* MgZr₃Pd₁₂ (P4/mmm): PBEsol electronic density of states near the Fermi level (within about 0.4 eV) 0.410 states/eV per atom
* Hf₃Ir₂CuAl₃ (P31m): PBEsol electronic density of states near the Fermi level (within about 0.4 eV) 0.359 states/eV per atom
* Ge₂O₃ (R3̄): rev-vdW-DF2 electron band mass 1.34 m_0
* AgZnGaSe3 (Cm), neutral Se-on-Ag antisite, 36-atom cell, from the pure elements: HSE06 (remark: doubtful: it includes the strain energy of another functional's geometry) defect formation enthalpy ΔHf 2.3 eV
* AuCu2GaS4 (I-42m), P substituting for S, 1 in 16: r2SCAN electronic density of states near the Fermi level (within about 0.4 eV) 0.553 states/eV per atom
* Al3N2As (I-4m2), under -0.75% of biaxial strain in the (001) plane (on the ordered crystal's own axes): LDA electronic density of states near the Fermi level (within about 0.4 eV) 0.141 states/eV per atom
* La3Ni2N3P2 (I4/mmm), neutral N interstitial, 50-atom cell: SG4 electronic density of states near the Fermi level (within about 0.4 eV) 0.325 states/eV per atom
* YB₆ (Pm3̄m): r2SCAN mean atomic volume 10 Å^3/atom
* Cs₂CdNiF₆ (Fm3̄m), neutral missing Cs atom, 30-atom supercell: PBEsol (remark: not the ground state) total magnetic moment per cell 7 μ_B, largest atomic spin magnetic moment 1.850 μ_B
* MgZn2Se2Te (Imm2), (100) surface, 4.1 Å film: HISS ionization potential 6.8 eV
* Ag₂Sn, slab model of the (100) surface, ~7 Å thick: r2SCAN work function Φ 4.3 eV
* PtPd₃Ga₄ (R3), Zn at the Ga position (next to 6 Ga, 6 Pd and 1 Pt), 1/16 substitution: r2SCAN a-axis lattice constant 6.945 Å, c 8.473 Å, mean dopant–neighbour distance over the 13 closest atoms 2.813 Å, volume change per atom -0.184 %
* Ti₃In₂, slab model of the (101̄1) surface, approx. thickness: 8 Å, orientation: {411} (parent cubic basis), substitution: Tl for outermost In: optB86b-vdW magnetization M 0.3 μB/atom
* HfPt7 (I4/mmm): HSE06 calculated bandgap 0.0 eV
* Au₈In₂Ge (Immm): PET-MAD-S 1.6 (machine-learned potential) mean atomic volume 19 Å^3/atom
* RhIrB₂O₆ (R3̄), Pt at the Ir position, 1/4 substitution: HSE06 (remark: doubtful: the run may have ended in a false, metastable or unconverged electronic or spin state) calculated largest eigenvalue gap in the neighborhood of the Fermi level 1.442 eV, calculated HOMO-LUMO gap 0.000 eV